Relaxed structures from a DFT study of these cases:
- an O vacancy with 2 N in place of 2 O beside it near the interface of amorphous SiO2 on amorphous InGaZnO4 (model 2)
- an O vacancy near the interface of amorphous SiO2 on amorphous InGaZnO4 (model 2)

They can include metastable forms and reference structures, such as a clean host or a free molecule. Learned potentials proposed many of the starting structures, and made any amorphous part.

A periodic cell (Ga20In20N2O147Si35Zn20, charge +5, net moment 1 μB), relaxed in r2SCAN:
244
Lattice="11 0 0 0 11 0 0 0 26.7144" pbc="T T T"
O 4.545 3.351 0.028
O 1.205 7.117 0.084
O 3.259 9.238 0.07
O 6.704 1.718 0.238
In 10.859 8.854 0.165
Zn 8.64 1.361 0.342
O 6.334 9.807 0.386
O 7.09 4.246 0.519
Zn 5.343 0.422 0.553
Zn 10.402 3.455 0.743
O 6.482 7.318 0.831
N 9.413 7.491 1.291
N 9.192 10.565 1.293
Zn 0.151 6.108 1.398
Zn 2.891 7.896 1.39
Ga 2.169 10.715 1.406
O 3.637 6.17 1.692
O 3.903 0.331 1.753
O 9.142 2.475 1.94
Zn 2.068 2.734 1.856
In 7.63 9.079 1.929
O 0.706 4.218 2.002
O 1.337 9.133 2.036
O 9.936 10.698 2.286
O 1.308 1.072 2.559
In 7.579 3.747 2.571
In 5.394 6.826 2.603
O 4.19 8.596 2.902
O 9.134 5.183 2.99
Zn 10.318 1.521 3.216
O 0.886 6.596 3.226
Ga 9.12 7.027 3.184
Ga 4.65 10.3 3.207
O 3.104 3.355 3.346
In 2.681 5.404 3.322
O 6.54 10.406 3.283
O 6.195 5.033 3.394
O 6.473 2.229 3.469
O 7.335 7.693 3.512
Ga 0.893 8.5 3.77
Zn 4.657 2.477 3.906
In 10.848 4.519 4.048
O 10.052 8.328 4.131
O 3.936 0.528 4.431
Ga 7.103 0.798 4.391
Zn 1.891 0.975 4.445
O 4.263 6.344 4.537
O 8.911 0.764 4.718
O 10.816 2.593 4.737
O 0.783 10.223 4.806
Zn 9.645 10.006 5.007
Ga 5.621 5.173 5.128
O 1.726 4.922 5.274
Zn 6.817 8.324 5.322
O 1.918 7.975 5.402
O 9.936 5.771 5.586
O 4.776 3.642 5.731
Ga 3.758 7.752 5.657
O 5.047 9.058 5.67
O 6.386 0.881 6.114
Ga 2.909 3.724 6.087
O 6.727 6.325 6.141
O 2.406 1.911 6.188
O 7.936 3.733 6.229
In 0.681 6.543 6.33
O 8.249 9.262 6.271
In 4.442 0.009 6.409
In 9.464 2.161 6.38
Ga 8.378 5.481 6.542
Ga 1.042 9.885 6.657
O 10.946 0.362 7.084
Zn 6.487 2.722 7.154
O 4 6.78 7.215
O 2.772 10.001 7.303
Ga 1.077 1.741 7.511
O 0.024 8.444 7.497
O 10.878 3.144 7.665
Ga 9.111 8.465 7.688
Zn 7.262 10.871 7.753
O 2.809 4.2 7.867
Zn 5.826 6.632 8.036
O 8.86 6.623 8.015
O 8.133 1.702 8.079
O 1.046 6.097 8.348
O 5.287 10.982 8.414
Ga 2.974 5.981 8.504
O 5.448 2.8 8.795
Zn 3.448 2.757 8.912
O 8.368 9.611 8.936
Zn 0.196 4.452 9.04
O 6.832 5.199 8.97
In 3.904 9.38 9.021
O 1.942 1.545 9.115
O 5.657 8.233 9.057
Ga 0.749 7.817 9.384
O 2.651 7.688 9.577
Ga 8.451 5.818 9.719
Ga 8.613 2.388 9.752
O 4.187 5.631 9.882
Ga 5.537 4.295 10.046
O 9.354 4.186 10.114
O 0.479 9.524 10.116
Zn 9.754 10.427 10.138
O 10.062 1.341 10.153
In 5.257 1.098 10.319
O 10.445 6.931 10.369
Ga 0.768 1.887 10.501
In 6.98 8.752 10.546
O 4.035 2.938 10.798
O 1.036 3.751 10.806
O 3.62 10.568 10.756
O 7.309 1.95 11.016
O 7.984 6.921 11.111
Ga 3.885 6.964 11.229
O 6.055 10.469 11.423
O 8.68 9.641 11.65
In 1.77 10.085 11.633
Ga 2.749 3.904 11.684
O 6.063 4.62 11.772
Zn 10.378 4.42 11.993
O 5.474 7.753 11.965
O 1.112 1.052 12.055
In 9.717 7.911 12.245
O 2.901 8.262 12.211
O 3.031 5.652 12.299
O 10.98 6.196 12.494
In 7.518 0.255 12.638
Zn 7.029 3.236 12.666
In 6.852 6.23 12.837
In 4.494 9.563 12.863
Zn 1.621 7.03 13.171
O 0.469 8.872 13.233
O 2.678 3.309 13.393
O 8.32 4.579 13.404
O 6.189 1.816 13.563
O 10.501 3.384 13.684
O 2.534 10.43 13.697
O 9.061 0.727 13.794
O 8.371 7.382 13.827
In 1.081 1.971 13.911
O 5.759 10.454 14.212
In 3.524 4.947 14.338
O 5.376 6.051 14.391
Si 1.232 9.767 14.405
Si 9.286 3.992 14.631
Si 5.67 0.961 14.862
O 0.236 10.982 14.858
O 2.219 6.457 15.028
Si 9.588 10.949 15.087
O 9.013 9.451 15.184
Si 8.287 8.024 15.336
O 4.194 1.403 15.354
O 8.35 2.96 15.433
O 4.128 8.124 15.494
O 1.712 2.41 15.74
Si 5.394 7.11 15.666
O 6.699 8.026 15.667
O 1.564 8.887 15.693
O 9.884 4.991 15.764
Si 2.622 7.718 16.023
O 6.684 1.098 16.114
Si 3.211 2.34 16.233
O 3.946 3.901 16.175
O 9.286 0.732 16.455
Si 8.077 1.807 16.546
O 8.982 7.229 16.529
O 5.163 6.141 16.933
Si 9.415 5.789 17.128
Si 4.688 4.688 17.471
O 2.659 7.519 17.596
O 3.157 1.994 17.782
O 5.92 3.797 17.929
O 8.19 5.038 17.866
O 8.068 2.404 18.035
O 10.538 6.06 18.243
O 0.731 0.821 18.424
Si 7.421 3.79 18.56
O 3.597 4.848 18.618
Si 1.98 1.804 18.878
Si 2.578 7.943 19.171
O 9.793 9.831 19.253
O 1.342 3.194 19.394
O 3.001 9.476 19.443
Si 10.827 0.07 19.561
O 1.095 7.591 19.668
Si 10.857 6.569 19.763
O 3.587 7.047 20.034
O 2.837 1.093 20.053
Si 3.784 5.462 20.123
O 7.388 3.837 20.175
O 9.95 1.184 20.375
O 9.686 7.467 20.461
Si 2.513 10.587 20.529
O 0.186 5.234 20.645
O 5.298 5.288 20.564
Si 9.252 9.026 20.599
O 0.918 10.45 20.599
Si 1.274 4.03 20.779
O 7.653 9.073 20.954
O 2.723 4.71 21.075
Si 6.447 4.494 21.333
O 7.724 0.598 21.836
Si 9.351 0.636 21.781
O 9.766 10.019 21.85
O 0.988 2.973 21.989
O 3.106 10.471 22.006
O 7.272 5.554 22.211
Si 7.176 10.083 22.154
O 5.693 3.413 22.277
O 5.588 9.953 22.308
O 9.952 1.559 22.97
Si 4.34 10.702 22.986
Si 0.348 2.304 23.296
O 4.825 1.198 23.351
O 8.799 7.413 23.444
Si 8.092 5.937 23.528
Si 5.127 2.748 23.61
O 9.353 4.905 23.603
O 7.768 9.801 23.664
O 1.175 1.226 24.239
O 3.707 3.318 24.248
O 0.283 3.479 24.428
O 0.603 6.078 24.448
Si 8.736 8.733 24.369
O 3.822 10.096 24.401
Si 10.541 4.876 24.652
O 2.733 7.57 24.745
O 6.242 3.041 24.783
O 7.266 5.804 24.898
O 10.114 9.228 25.034
O 5.156 8.098 25.296
Si 3.669 8.78 25.293
Si 1.83 6.43 25.424
O 7.847 8.285 25.71
Si 0.916 1.326 25.833
Si 3.229 3.571 25.762
O 2.566 5.04 25.885
O 10.035 4.964 26.249
Si 6.342 8.391 26.283
O 10.447 1.832 26.358
O 2.117 2.444 26.436
Si 6.161 3.189 26.384
O 1.136 10.899 26.601
In 8.195 6.118 26.677

A periodic cell (Ga20In20N2O147Si35Zn20, charge +6), relaxed in r2SCAN:
244
Lattice="11 0 0 0 11 0 0 0 26.7144" pbc="T T T"
O 4.667 3.286 0.007
O 1.288 6.971 0.025
In 10.963 8.662 0.187
O 3.317 9.002 0.208
Zn 8.804 1.177 0.267
O 6.867 1.678 0.309
Zn 10.501 3.425 0.514
O 6.481 9.795 0.537
O 7.154 4.215 0.607
O 6.587 7.289 0.91
Zn 5.626 0.475 1.06
Ga 2.397 10.495 1.256
Zn 0.271 5.986 1.425
N 9.563 7.231 1.374
Zn 2.856 7.653 1.54
Zn 2.326 2.743 1.619
N 9.058 10.541 1.615
O 3.903 6.045 1.678
O 9.301 2.401 1.778
O 0.757 4.089 1.935
O 1.072 9.236 1.895
O 4.101 10.943 1.936
In 7.626 8.972 2.14
O 1.663 1.011 2.255
Zn 10.857 1.539 2.503
O 9.936 10.671 2.453
In 7.706 3.476 2.613
In 5.683 6.373 2.572
O 1.43 6.727 2.859
O 3.193 3.278 3.214
O 9.245 4.918 3.171
O 6.45 1.925 3.305
Ga 9.245 6.789 3.267
In 2.868 5.303 3.36
O 3.287 8.659 3.414
O 6.306 4.683 3.548
O 7.439 7.466 3.557
Ga 4.484 10.071 3.619
O 6.502 10.162 3.59
Ga 1.181 8.45 3.726
Zn 4.735 2.492 3.964
In 10.961 4.119 4.04
Zn 2.019 1.09 4.285
O 0.192 2.086 4.38
O 3.944 0.636 4.521
O 4.446 6.293 4.456
O 10.425 7.534 4.465
Ga 7.025 0.71 4.562
O 0.893 10.178 4.649
Zn 10.313 0.271 5.104
O 8.705 1.286 5.073
O 1.628 4.826 5.203
Ga 5.741 5.072 5.3
Zn 6.798 8.484 5.282
Ga 3.707 7.739 5.461
O 4.912 9.173 5.485
O 1.831 7.891 5.552
O 4.597 3.631 5.744
O 9.74 4.981 5.98
O 6.636 6.581 6.123
Ga 2.777 3.69 6.223
O 7.27 3.994 6.234
In 0.275 6.508 6.212
O 8.197 9.508 6.168
O 6.243 0.876 6.274
O 2.391 1.856 6.314
In 4.237 0.165 6.542
In 9.152 2.86 6.458
Ga 1.137 9.596 6.48
Ga 8.062 5.608 6.831
O 10.967 0.077 6.948
O 3.975 6.742 7.051
Zn 6.204 2.683 7.262
O 2.727 9.942 7.315
Zn 7.665 0.049 7.47
Ga 0.958 1.486 7.501
O 10.995 8.435 7.469
Ga 9.126 8.691 7.52
O 10.888 2.989 7.587
O 8.971 6.854 7.865
Zn 5.707 7.023 7.95
O 2.688 4.158 8.021
O 8.049 1.982 8.083
O 1.016 6.126 8.205
Ga 2.941 6.091 8.401
O 4.541 0.61 8.606
Zn 0.612 4.305 8.81
O 7.008 5.559 8.75
O 8.371 9.775 8.842
Zn 3.427 2.515 8.901
O 5.56 8.679 8.872
O 5.441 3.105 8.956
O 1.774 1.437 9.129
In 3.695 9.634 9.164
Ga 0.652 7.847 9.28
O 2.564 7.731 9.553
O 4.276 5.865 9.734
Ga 8.709 6.087 9.676
Ga 8.612 2.553 9.794
Ga 5.726 4.694 9.85
O 9.991 1.39 10.089
O 9.3 4.309 10.109
O 0.424 9.541 10.112
Zn 9.72 10.473 10.122
O 10.3 7.045 10.244
In 6.903 8.886 10.445
In 5.345 1.371 10.478
Ga 0.694 1.873 10.536
O 3.74 2.656 10.847
O 0.999 3.749 10.752
O 7.861 7.045 11.04
O 7.356 2.055 11.073
O 3.48 10.443 11.055
Ga 3.733 7.023 11.183
O 6.027 10.606 11.33
O 6.019 4.708 11.642
O 8.626 9.695 11.607
Ga 2.693 3.848 11.681
In 1.565 10.047 11.757
Zn 10.411 4.538 11.873
O 5.337 7.868 11.855
O 0.932 1.048 12.117
O 3.015 5.603 12.212
In 9.632 7.924 12.209
O 2.722 8.173 12.306
In 7.496 0.286 12.617
Zn 6.984 3.345 12.63
O 10.848 6.241 12.625
In 6.731 6.345 12.755
In 4.357 9.598 12.864
Zn 1.451 7.013 13.232
O 0.327 8.938 13.31
O 2.529 3.366 13.433
O 6.112 1.888 13.477
O 8.131 4.7 13.456
O 10.357 3.462 13.589
O 9.014 0.779 13.806
O 8.223 7.491 13.777
O 2.44 10.409 13.787
In 0.891 2.036 13.924
O 5.702 10.519 14.137
In 3.446 5.01 14.302
O 5.264 6.152 14.333
Si 1.127 9.792 14.496
Si 9.183 4.091 14.575
Si 5.6 1.03 14.778
O 0.156 0.032 14.944
O 2.145 6.476 15.065
Si 9.502 10.992 15.11
O 8.901 9.511 15.188
O 4.112 1.457 15.254
Si 8.177 8.083 15.302
O 8.318 3.023 15.416
O 4.022 8.188 15.516
Si 5.293 7.174 15.64
O 1.633 2.476 15.733
O 9.846 5.057 15.707
O 6.598 8.085 15.676
O 1.428 8.879 15.772
O 6.595 1.199 16.044
Si 2.534 7.743 16.06
Si 3.159 2.374 16.172
O 3.884 3.927 16.157
O 9.177 0.77 16.473
Si 7.996 1.875 16.512
O 8.906 7.28 16.471
O 5.068 6.176 16.888
Si 9.378 5.855 17.063
Si 4.635 4.722 17.443
O 2.609 7.535 17.637
O 3.102 1.924 17.701
O 8.173 5.095 17.823
O 5.89 3.871 17.906
O 7.999 2.456 18.008
O 10.515 6.141 18.17
O 0.711 0.747 18.429
Si 7.395 3.861 18.52
O 3.575 4.839 18.627
Si 1.961 1.753 18.831
Si 2.552 7.913 19.219
O 1.321 3.145 19.325
O 9.825 9.765 19.288
O 2.948 9.446 19.538
Si 10.802 0.049 19.585
Si 10.82 6.537 19.721
O 1.077 7.545 19.738
O 2.846 1.073 20.01
O 7.408 3.932 20.133
Si 3.749 5.424 20.143
O 3.587 7.017 20.053
O 9.871 1.141 20.364
O 0.101 5.159 20.544
O 9.651 7.408 20.464
Si 9.249 8.964 20.616
Si 2.528 10.6 20.595
Si 1.213 3.986 20.705
O 5.218 5.191 20.685
O 0.91 10.554 20.697
O 2.631 4.696 21.047
O 7.668 9.023 21.039
Si 6.487 4.489 21.347
Si 9.322 0.605 21.793
O 7.703 0.53 21.893
O 0.925 2.917 21.898
O 9.786 9.98 21.856
O 3.165 10.538 22.055
O 7.269 5.598 22.217
Si 7.176 10.016 22.249
O 5.93 3.295 22.294
O 5.6 9.829 22.44
O 9.955 1.499 22.977
Si 4.375 10.652 23.094
Si 0.365 2.252 23.237
O 4.966 1.115 23.443
O 9.443 4.928 23.468
Si 8.155 5.927 23.506
O 8.858 7.412 23.489
Si 5.333 2.667 23.628
O 7.838 9.786 23.742
O 1.275 1.2 24.112
O 3.92 3.321 24.182
O 0.748 6 24.348
O 0.293 3.417 24.37
Si 8.789 8.704 24.449
Si 10.62 4.857 24.531
O 3.804 10.045 24.493
O 2.871 7.503 24.747
O 6.428 2.959 24.825
O 7.377 5.731 24.901
O 10.16 9.216 25.134
Si 1.948 6.346 25.365
O 5.277 8.141 25.384
Si 3.748 8.712 25.379
Si 1.123 1.225 25.724
Si 3.399 3.532 25.678
O 2.713 4.979 25.829
O 7.931 8.226 25.791
O 10.092 4.931 26.114
O 10.655 1.673 26.347
O 2.273 2.414 26.293
Si 6.294 3.121 26.422
Si 6.444 8.411 26.401
O 1.469 10.813 26.397
In 8.285 6.046 26.692

A periodic cell (Ga20In20N2O147Si35Zn20, charge +5, net moment 1 μB), relaxed in r2SCAN:
244
Lattice="11 0 0 0 11 0 0 0 26.7144" pbc="T T T"
In 8.233 5.998 0.025
O 1.167 7.105 0.026
O 6.206 10.091 0.116
O 5.968 1.767 0.244
O 3.233 9.069 0.268
In 10.621 8.627 0.396
Zn 10.305 3.239 0.635
O 7.201 4.152 0.668
O 6.519 7.695 1.151
Zn 0.237 5.913 1.36
N 9.507 7.037 1.405
Ga 2.203 10.55 1.371
Zn 2.791 7.615 1.466
Zn 5.617 0.648 1.731
O 3.967 6.14 1.744
Zn 2.087 2.598 1.762
O 9.198 2.36 1.906
O 0.693 4.061 1.897
O 0.901 9.31 1.911
O 3.792 0.124 2.113
In 7.864 9.25 2.194
O 1.16 1.053 2.597
In 7.733 3.531 2.719
In 5.686 6.598 2.729
O 1.385 6.676 2.827
Zn 10.201 1.126 2.998
O 3.203 3.255 3.151
O 6.175 10.248 3.185
O 6.418 1.912 3.33
In 2.895 5.288 3.325
Ga 9.197 6.82 3.311
O 9.219 4.988 3.394
O 3.184 8.629 3.374
O 6.326 4.792 3.532
O 7.49 7.644 3.645
Ga 4.305 10.038 3.614
Ga 1.256 8.373 3.737
O 8.794 10.834 3.689
In 10.967 3.996 3.882
Zn 4.617 2.355 4.06
Ga 7.138 0.494 4.294
Zn 1.861 0.823 4.433
O 10.373 7.755 4.427
O 4.418 6.251 4.537
O 3.909 0.527 4.717
O 10.076 2.332 4.688
O 0.859 10.033 4.748
Zn 9.873 9.71 4.905
O 1.544 4.773 5.134
Ga 5.758 4.983 5.305
Zn 6.891 8.292 5.446
O 5.022 9.03 5.431
Ga 3.728 7.644 5.623
O 1.866 7.75 5.553
O 4.567 3.546 5.695
O 6.627 0.722 6.084
O 1.995 1.921 6.067
Ga 2.712 3.627 6.151
O 7.294 3.964 6.198
O 6.576 6.496 6.222
O 8.402 9.363 6.195
O 9.689 5.192 6.288
In 0.371 6.435 6.275
In 9.318 3.059 6.463
Ga 1.159 9.634 6.618
In 4.599 10.855 6.566
Ga 7.989 5.606 7.028
O 10.93 10.982 7.084
Zn 6.354 2.614 7.246
O 3.995 6.724 7.189
O 2.868 9.779 7.263
Zn 7.97 0.104 7.469
Ga 0.855 1.479 7.516
O 0.069 8.324 7.515
Ga 9.238 8.676 7.722
O 10.91 3.035 7.765
O 2.816 4.095 7.919
O 8.203 2.011 8.008
O 8.726 6.98 8.085
Zn 5.699 6.876 8.159
O 1.073 6.043 8.313
O 4.712 0.461 8.529
Ga 2.972 5.928 8.466
O 7.044 5.376 8.82
Zn 3.472 2.518 8.864
O 5.519 2.959 8.911
O 5.644 8.63 8.893
O 8.457 9.863 8.892
O 1.859 1.407 9.065
Zn 0.312 4.403 9.057
In 3.743 9.555 9.192
Ga 0.743 7.776 9.375
O 2.655 7.655 9.637
Ga 8.723 2.522 9.782
O 4.359 5.77 9.759
Ga 8.759 6.068 9.773
Ga 5.737 4.504 9.913
O 10.1 1.369 10.112
O 9.444 4.295 10.059
O 0.56 9.521 10.104
Zn 9.85 10.45 10.214
O 10.353 7.023 10.282
In 5.368 1.269 10.46
Ga 0.823 1.849 10.522
In 6.989 8.846 10.476
O 3.868 2.701 10.796
O 1.082 3.72 10.838
O 7.433 2.028 11.028
O 3.586 10.496 11.031
O 7.905 7.002 11.107
Ga 3.789 6.996 11.225
O 6.125 10.564 11.35
O 8.725 9.633 11.633
Ga 2.806 3.815 11.716
O 6.101 4.636 11.684
In 1.676 10.034 11.777
O 5.407 7.832 11.852
O 1.051 1.04 12.116
Zn 10.647 4.56 12.067
O 3.109 5.573 12.236
In 9.729 7.847 12.279
O 2.819 8.183 12.362
In 7.59 0.248 12.621
Zn 7.11 3.291 12.647
In 6.789 6.293 12.792
O 10.903 6.236 12.854
In 4.438 9.578 12.865
Zn 1.528 7.038 13.32
O 0.399 8.986 13.312
O 6.223 1.842 13.489
O 2.638 3.335 13.457
O 8.232 4.663 13.494
O 10.447 3.39 13.68
O 9.075 0.739 13.842
O 8.243 7.491 13.809
O 2.52 10.435 13.819
In 1.027 1.996 13.964
O 5.779 10.48 14.148
In 3.501 4.999 14.333
O 5.323 6.164 14.358
Si 1.204 9.8 14.509
Si 9.271 4.056 14.631
Si 5.692 0.992 14.787
O 0.232 0.028 14.986
Si 9.581 10.966 15.146
O 2.247 6.454 15.169
O 9.002 9.475 15.248
O 4.212 1.435 15.266
Si 8.227 8.071 15.332
O 8.369 3.013 15.471
O 4.094 8.21 15.55
Si 5.358 7.191 15.659
O 6.653 8.113 15.721
O 1.732 2.411 15.789
O 9.931 5.015 15.773
O 1.495 8.867 15.776
O 6.674 1.147 16.067
Si 2.615 7.758 16.107
Si 3.256 2.34 16.197
O 3.992 3.901 16.168
O 9.254 0.752 16.508
Si 8.062 1.842 16.541
O 8.916 7.229 16.499
O 5.145 6.182 16.904
Si 9.463 5.841 17.101
Si 4.719 4.72 17.441
O 3.268 1.911 17.742
O 2.703 7.642 17.698
O 8.318 5.055 17.93
O 8.041 2.41 18.049
O 5.979 3.902 17.952
O 10.611 6.228 18.175
O 0.842 0.753 18.475
Si 7.482 3.832 18.562
O 3.634 4.864 18.603
Si 2.096 1.77 18.84
O 1.431 3.182 19.265
Si 2.662 7.963 19.286
O 9.925 9.805 19.339
Si 10.934 0.064 19.632
Si 10.905 6.591 19.732
O 3.092 9.474 19.684
O 1.189 7.566 19.803
O 2.939 1.126 20.078
Si 3.814 5.44 20.115
O 3.719 7.037 20.065
O 7.476 3.876 20.186
O 10.01 1.157 20.436
O 0.149 5.177 20.514
O 9.735 7.448 20.497
Si 1.283 4.026 20.634
O 5.263 5.118 20.663
Si 9.335 9.005 20.658
Si 2.601 10.664 20.662
O 1.006 10.539 20.752
O 2.677 4.752 21.022
O 7.729 9.102 21.017
Si 6.509 4.428 21.355
O 1.012 2.932 21.808
Si 9.493 0.592 21.859
O 9.845 9.969 21.938
O 7.869 0.608 22.014
Si 7.281 10.09 22.233
O 3.183 10.672 22.183
O 5.93 3.204 22.285
O 7.19 5.537 22.3
O 5.67 10.052 22.331
O 10.19 1.467 23.048
Si 4.452 10.72 23.114
Si 0.56 2.353 23.208
O 9.315 4.85 23.579
Si 8.055 5.882 23.6
O 8.745 7.371 23.553
Si 5.353 2.801 23.701
O 5.076 1.146 23.769
O 7.767 9.765 23.777
O 1.58 1.423 24.092
O 3.931 3.45 24.166
O 0.41 3.57 24.265
O 0.469 6.203 24.366
Si 8.69 8.66 24.52
Si 10.55 4.879 24.584
O 4.095 10.096 24.602
O 2.61 7.84 24.666
O 6.443 3.063 24.884
O 7.263 5.716 24.99
N 9.238 1.682 25.235
O 10.056 9.155 25.22
Si 1.725 6.629 25.276
O 8.711 0.771 25.543
O 2.636 5.325 25.548
Si 3.682 8.745 25.47
Zn 5.533 0.404 25.615
Si 3.393 3.932 25.625
O 5.111 7.958 25.553
Si 1.428 1.524 25.706
O 7.778 8.216 25.831
O 10.064 4.821 26.169
O 10.9 1.754 26.256
O 2.381 2.79 26.322
O 1.972 0.23 26.428
Si 6.12 3.328 26.475
Si 6.31 8.51 26.465
O 4.668 4.034 26.607

A periodic cell (Ga20In20N2O147Si35Zn20, charge +6), relaxed in r2SCAN:
244
Lattice="11 0 0 0 11 0 0 0 26.7144" pbc="T T T"
O 1.178 7.066 0.036
In 8.193 6.118 0.138
O 6.022 1.782 0.235
O 6.211 10.063 0.168
In 10.749 8.651 0.325
O 3.227 9.049 0.256
Zn 10.291 3.208 0.692
O 7.19 4.202 0.701
O 6.389 7.612 1.097
Zn 0.432 5.723 1.266
N 9.232 7.6 1.446
Ga 2.197 10.548 1.381
Zn 2.854 7.612 1.487
Zn 5.588 0.678 1.722
O 9.1 2.209 1.775
Zn 2.106 2.544 1.832
O 3.909 6.058 1.762
O 0.928 9.28 1.913
O 0.688 3.935 2.002
O 3.796 0.088 2.113
In 7.738 9.077 2.168
O 1.16 0.986 2.606
In 7.769 3.447 2.698
In 5.671 6.427 2.708
O 1.302 6.598 2.809
Zn 10.195 1.118 2.921
O 9.298 5.082 2.891
O 6.172 10.164 3.13
O 3.284 3.208 3.154
O 6.429 1.826 3.303
Ga 9.22 6.876 3.263
O 3.18 8.564 3.342
In 2.838 5.219 3.352
O 8.783 10.668 3.506
O 6.401 4.696 3.59
O 7.428 7.525 3.641
Ga 4.307 9.973 3.6
Ga 1.248 8.312 3.733
In 10.822 4.137 3.995
Zn 4.657 2.289 4.09
Ga 7.17 0.394 4.225
Zn 1.891 0.763 4.428
O 10.375 7.74 4.418
O 9.766 2.409 4.503
O 4.418 6.153 4.53
O 3.926 0.461 4.711
Zn 9.877 9.672 4.842
O 0.869 9.988 4.751
O 1.57 4.71 5.132
Ga 5.749 4.925 5.331
Zn 6.874 8.242 5.413
O 5.004 8.967 5.398
O 1.874 7.649 5.496
Ga 3.722 7.567 5.598
O 4.611 3.455 5.745
O 9.732 5.117 5.892
O 6.671 0.597 6.015
O 1.979 1.874 6.043
Ga 2.724 3.564 6.154
O 6.592 6.455 6.197
O 8.428 9.274 6.15
O 7.313 3.92 6.26
In 0.375 6.398 6.311
In 9.272 2.943 6.442
Ga 1.14 9.676 6.629
In 4.632 10.792 6.56
Ga 8.033 5.558 6.927
O 10.882 0.014 7.037
O 3.998 6.678 7.176
Zn 6.322 2.561 7.29
O 2.858 9.777 7.254
Zn 8.001 10.993 7.425
Ga 0.835 1.487 7.514
O 0.124 8.326 7.504
O 10.924 3.081 7.638
Ga 9.27 8.564 7.67
O 2.858 4.037 7.917
O 9.024 6.764 7.913
O 8.172 1.891 7.977
Zn 5.685 6.928 8.13
O 1.087 5.998 8.313
O 4.672 0.571 8.481
Ga 2.986 5.873 8.463
Zn 3.499 2.435 8.842
O 7.027 5.527 8.778
O 5.626 8.706 8.832
O 8.477 9.724 8.848
O 5.606 2.996 8.991
O 1.815 1.409 9.061
Zn 0.254 4.379 9.062
In 3.709 9.589 9.194
Ga 0.765 7.764 9.382
O 2.662 7.652 9.63
Ga 8.695 2.479 9.742
Ga 8.769 6.046 9.725
O 9.36 4.252 9.792
O 4.356 5.769 9.763
Ga 5.801 4.588 9.898
O 10.104 1.348 10.021
O 0.565 9.511 10.101
Zn 9.843 10.426 10.172
O 10.346 7.018 10.253
In 5.41 1.321 10.491
Ga 0.8 1.854 10.532
In 6.965 8.839 10.465
O 3.804 2.618 10.788
O 1.057 3.732 10.85
O 3.567 10.508 11.027
O 7.474 2.006 11.054
O 7.915 6.995 11.064
Ga 3.783 7.006 11.223
O 6.119 10.573 11.328
O 8.716 9.639 11.604
Ga 2.838 3.816 11.692
O 6.155 4.635 11.673
O 5.414 7.843 11.821
In 1.661 10.053 11.783
O 0.989 1.041 12.124
O 3.14 5.568 12.224
In 9.73 7.853 12.244
Zn 10.932 4.554 12.308
O 2.833 8.204 12.372
In 7.582 0.233 12.63
Zn 7.161 3.295 12.665
In 6.809 6.293 12.79
O 10.958 6.302 12.863
In 4.436 9.594 12.86
O 0.395 9.013 13.316
O 2.568 3.381 13.436
Zn 1.546 7.13 13.396
O 6.213 1.863 13.478
O 8.246 4.661 13.543
O 10.464 3.36 13.762
O 8.264 7.497 13.785
O 2.495 10.487 13.823
O 9.039 0.729 13.877
In 1.06 1.95 14
O 5.767 10.508 14.134
In 3.492 5.011 14.337
O 5.316 6.184 14.334
Si 1.191 9.829 14.521
Si 9.273 4.048 14.687
Si 5.684 1.02 14.784
O 0.215 0.046 15.014
O 2.259 6.475 15.195
Si 9.56 10.963 15.177
O 4.209 1.475 15.272
Si 8.233 8.062 15.319
O 9.038 9.451 15.264
O 8.37 3.012 15.528
O 4.096 8.242 15.524
Si 5.359 7.218 15.632
O 6.65 8.146 15.66
O 1.751 2.448 15.807
O 9.952 5.017 15.806
O 1.497 8.882 15.771
O 6.659 1.154 16.07
Si 2.633 7.791 16.12
Si 3.271 2.38 16.227
O 4.005 3.941 16.18
O 9.223 0.732 16.545
O 8.857 7.193 16.499
Si 8.04 1.833 16.582
O 5.156 6.223 16.887
Si 9.472 5.847 17.129
Si 4.735 4.769 17.451
O 2.738 7.705 17.708
O 3.28 1.976 17.777
O 5.997 3.957 17.965
O 8.374 5.029 17.987
O 8.001 2.393 18.092
O 10.618 6.298 18.178
O 0.852 0.826 18.5
Si 7.487 3.835 18.6
O 3.658 4.923 18.622
Si 2.107 1.837 18.878
O 1.438 3.239 19.324
Si 2.683 8.025 19.298
O 9.928 9.883 19.349
Si 10.942 0.133 19.653
Si 10.918 6.661 19.735
O 3.108 9.536 19.7
O 1.204 7.634 19.799
O 2.948 1.186 20.113
Si 3.833 5.501 20.135
O 3.735 7.098 20.081
O 7.467 3.89 20.225
O 10.024 1.225 20.468
O 0.161 5.256 20.531
O 9.749 7.518 20.502
Si 1.29 4.105 20.678
O 5.28 5.184 20.698
Si 9.342 9.07 20.66
Si 2.607 10.719 20.68
O 1.012 10.593 20.768
O 2.694 4.821 21.048
O 7.735 9.154 21.014
Si 6.497 4.442 21.389
Si 9.489 0.65 21.879
O 0.993 3.059 21.893
O 7.863 0.656 22.034
O 9.843 10.027 21.951
Si 7.281 10.132 22.232
O 3.184 10.723 22.205
O 5.884 3.208 22.284
O 5.67 10.075 22.345
O 7.177 5.501 22.396
O 10.17 1.532 23.079
Si 4.458 10.75 23.127
Si 0.535 2.421 23.264
O 8.72 7.365 23.597
Si 5.353 2.813 23.717
Si 8.008 5.89 23.702
O 5.116 1.154 23.806
O 9.249 4.835 23.771
O 7.768 9.793 23.777
O 1.561 1.466 24.116
O 3.921 3.43 24.195
O 0.365 3.59 24.387
O 0.449 6.215 24.395
Si 8.676 8.683 24.523
O 4.075 10.132 24.616
Si 10.528 4.914 24.703
O 2.581 7.846 24.658
O 6.452 3.118 24.885
O 7.221 5.782 25.104
N 9.224 1.714 25.248
O 10.052 9.177 25.209
Si 1.739 6.613 25.264
Si 3.657 8.767 25.444
O 8.69 0.799 25.534
O 5.086 7.979 25.479
Zn 5.606 0.4 25.622
O 2.627 5.301 25.564
Si 1.412 1.518 25.73
Si 3.391 3.903 25.655
O 7.75 8.274 25.836
O 10.887 1.754 26.287
O 10.117 4.951 26.346
O 1.91 0.186 26.427
O 2.387 2.76 26.364
Si 6.259 8.492 26.431
Si 6.138 3.359 26.481
O 4.667 4.024 26.632
